crystal; space group; case; method; remark; result
Sr₂RhPtSi₂; P-4m2; -; HSE06; -; D(E) averaged from about 0.2 eV below to about 0.2 eV above E_F 0.270 states/eV per atom
MnMo5; Cmmm; -; PET-OMat-S (machine-learned potential); not the ground state; softest optical mode frequency at q = 0 (negative if unstable) 123.9 cm^-1
W₄Cr₃ReSn₄; Amm2; -; PET-OMat-S (machine-learned potential); -; heat of formation 0.12 eV atom⁻¹
PbSnO₃; R-3; -; PBEsol; doubtful; "cell length c 19.02 angstrom; average of the 6 shortest interatomic distances from the Pb site 2.864 angstrom"
LiGaMn₂O₆; R3; spins ferromagnetic; LMBJ; -; "m_h* (harmonic average over directions) 3.951 m_0; max. atomic spin moment m_s 2.536 μ_B"
SrRhIrGe₂; I-4m2; -; HSE12; -; D(E) averaged from about 0.2 eV below to about 0.2 eV above E_F 0.177 states/eV per atom
CaMgTi4O10; Amm2; -0.5% uniaxial strain along [001]; HSE06; -; "cell parameter a 11.44 angstrom; unit-cell edge length b 3.725 angstrom; cell length c 10.42 angstrom; crystallographic density D_x 3.112 g/cm^3; average nearest-neighbor distance 1.831 angstrom; minimum distance from O to its nearest neighbors 1.651 angstrom"
Bi; I4/mmm; -; rVV10; doubtful; "D(E) averaged from about 0.2 eV below to about 0.2 eV above E_F 0.698 states/eV per atom; avg. Fermi velocity v_F 12.76 10⁵ m/s"
Ca2Al2SiGeO8F2; C2; -; SevenNet-0+D3(BJ) (machine-learned potential); -; bulk elastic modulus 115 GPa
Ca2YS3; P-3m1; -; LDA; -; "D(E) averaged from about 0.2 eV below to about 0.2 eV above E_F 0.228 states/eV per atom; VRH shear modulus G 53.19 GPa; Hill Young's modulus E_H 130.6 GPa; C11 147.8 GPa; C12 38.53 GPa; C13 53.43 GPa"
TaNiGe; Pnma; -; TPSS; -; "optical reflectance for 589 nm light 50.24 %; refractive index at a wavelength of 589 nm 3.732; absorption index k at 589 nm 2.759; refractive index at a wavelength of 193 nm 2.139; absorption index k at 193 nm 2.298"
CoAu5In2Bi2; P3m1; at 2 GPa; BEEF-vdW; -; average volume per atom 22.7 Å³ per atom
AlBN2; P3m1; -0.75% biaxial strain in the (0001) plane; GW (G₀W₀@PBE); -; calculated bandgap energy 5.47 eV
Ca₂LaPt₂PdGe₃; Amm2; on the lattice of Ca2LaPt2PdSn3; LDA; -; D(E) averaged from about 0.2 eV below to about 0.2 eV above E_F 0.554 states/eV per atom
Sr₂LaRuO₆; P-1; on the lattice of Ba2LaRuO6; HLE17; -; max. atomic spin moment m_s 2.181 μ_B
Bi2TaSbO8; P2/c; -; r²SCAN; -; average of the 4 shortest interatomic distances from the Sb site 1.884 angstrom